Calculated properties

Task: estimate the r2SCAN+rVV10 result for nitrogen-doped polar orthorhombic HfO2 (space group Pca2_1), N on 3.12% of anion sites, compensating V_O on 1.56% of O sites (stress-free, Hf32O61N2 cell, uniform polarization reversal through the tetragonal structure) (remark: this method missed its lab check; real films switch at far lower fields).
Answer: intrinsic coercive field from the path's steepest slope (forward) 17.4 MV/cm and intrinsic coercive field from the path's steepest slope (backward) 14.2 MV/cm

Q: What does transition-state theory on r2SCAN+rVV10 give for a single Ni adatom on Ag(111) (remark: this method missed its lab check on barriers; only a scale, as the barrier is under 3 kT)?
A: The rate per path of hopping in the easiest direction (25 °C) is 1.2e+11 s⁻¹, the rate per path of hopping in the easiest direction (100 °C) is 2.1e+11 s⁻¹, the rate per path of hopping in the easiest direction (250 °C) is 4e+11 s⁻¹ and the rate per path of hopping in the easiest direction (400 °C) is 5.8e+11 s⁻¹.

Q: What does ωB97M-V/SMD//B3LYP-D4 with no outer waters give for the aqueous conversion of [Zn(NH3)3(H2O)3]²⁺ (distorted octahedral, singlet) to [Zn(NH3)3(H2O)2]²⁺ (trigonal bipyramidal, singlet) (balanced by liquid water) (remark: not checked against measurements)?
A: The standard Gibbs energy change at 25 °C is -13.7 kJ/mol.

Task: estimate the r2SCAN on r2SCAN+rVV10 geometries result for a Cl atom (in Cl4Ta; bonded to Ta, and to 2 Ru of the surface) of reacted TaCl5 (split into Cl4Ta (on Al and Ru) and Cl (on Al and Ru)) on bare RuAl(110) (coverage 1.00 per nm²) (remark: other products may be lower).
Answer: Bader charge of Cl (ground state) -0.56 e, Bader charge of Cl (with the core hole, counting its charge) -0.05 e and adsorbate's gain of Bader electrons with the core hole (which overstates the charge transfer) 0.64